DFT results

- Ag3In4Sn [P3m1, trigonal]: PBEsol (remark: doubtful) DOS within ~0.4 eV of E_F 0.367 states/eV per atom
- La6IrTe2 [P31m], Se substituting for Te, 1 in 6: optPBE-vdW DOS within ~0.4 eV of E_F 1.090 states/eV per atom
- W3SnS7Se [P3m1, trigonal], neutral F interstitial, cell size N_atoms = 36: BEEF-vdW DOS within ~0.4 eV of E_F 0.128 states/eV per atom
- Ni3In [P6_3/mmc, hexagonal], substitutional Sn impurity at the Ni site, sublattice concentration 1/18: LDA DOS within ~0.4 eV of E_F 0.994 states/eV per atom, maximum spin magnetic moment on a single atom 0.000 Bohr magnetons